[DFT (r2SCAN)] Pt1 V8 in I4/mmm, No. 139, (101) surface, 5.7 Å slab: work function = 3.83 eV